Computed values

At the HSE06 hybrid DFT level, orthorhombic AuAg2InSn (Fmm2) (remark: doubtful: it includes the strain energy of another functional's geometry) shows an energy relative to the composition-weighted average of AuAg2In2 and AuAg2Sn2 in their I4mm forms of 22.00 meV/atom.
At the DFT (PBEsol) level, BeZn4Te5 (Cm) shows a strong-absorption edge at α = 10 × 10⁴ cm⁻¹ of 2.546 eV, a spectral reflectance at 589 nm of 32.51 %, a n(589 nm) of 3.638, a 589 nm extinction coefficient of 0.220, a n(193 nm) of 1.267 and a 193 nm extinction coefficient of 2.498.
According to HSE06 hybrid DFT, a (10-10)-oriented rhombohedral Sc4RhPt2Zn surface (R-3m) (5.3 Å thick) has a work function of 3.37 eV.
At the DFT (PBEsol) level, BaPt2GeBi (P21/m) shows a V/N of 22.9 A^3/atom.
According to r2SCAN meta-GGA, an As dopant on a Ge site in A15 Cr3Ge (1 out of 8) has a DOS near EF (about ±0.4 eV) of 0.732 states/eV per atom.
According to DFT (PBEsol), monoclinic La2Co3RhPt6 (C2/m) (remark: not the ground state) has a magnetization M of 0.42 μB per atom.
According to HSE06 hybrid DFT, a Bi dopant on a Sn site (site 2 of 3) in monoclinic MgSn5Te6 (C2/m) (1 out of 15) has a computed widest band gap in the vicinity of the Fermi level of 0.422 eV and a computed energy of the lowest unoccupied state relative to the highest occupied state of 0.000 eV.
According to TM, rhombohedral MgPd3In3 (R-3m) has a DOS near EF (about ±0.4 eV) of 0.409 states/eV per atom.
According to DFT (PBEsol), the (100) surface of Ba2PbF6 (Immm) (8.6 Å film) has an ionization potential (IP) of 5.92 eV.
According to DFT (PBEsol), a (101)-oriented tetragonal ScV4Ru5 surface (P4/mmm) (11.8 Å thick) has a DOS near EF (about ±0.2 eV) of 0.943 states/eV per atom.
At the TASK level, an Al dopant on a Mg site (site 3 of 3) in monoclinic Mg3ZnO4 (C2/m) (1 out of 12) shows a computed widest band gap in the vicinity of the Fermi level of 4.147 eV and a computed energy of the lowest unoccupied state relative to the highest occupied state of 0.000 eV.
According to HSE06 hybrid DFT, Zn substituting for Al (next to 1 As and 3 P) in Ga3Al3P5As (P2) (1 in 6) (remark: doubtful: the run may have ended in a false, metastable or unconverged electronic or spin state) has a computed widest band gap in the vicinity of the Fermi level of 1.726 eV.
According to DFT (PBEsol), the (100) surface of NdSeF (P4/nmm) (8.0 Å film) has a mean nearest-neighbour distance of 2.511 Å, an extent of the slab's atomic coordinates along the surface normal of 6.894 Å and a minimum nearest-neighbour distance of 2.285 Å.
At the r2SCAN meta-GGA level, neutral C at an interstitial site in rhombohedral Y8GeSe3S3 (R-3m) (simulation box of 30 atoms) shows a largest displacement magnitude among host-lattice atoms of 0.245 Å.
According to HSE06 hybrid DFT, a (010)-oriented orthorhombic Sc2IrCoGa4 surface (Amm2) (10.2 Å thick) has a computed Eg of 0.00 eV.
According to SevenNet-l3i5 (machine-learned potential), neutral U on the Co site in tetragonal UCoGa5 (P4/mmm) (28 atoms per supercell, pure elements as reference) has a ΔEf of 3.37 eV.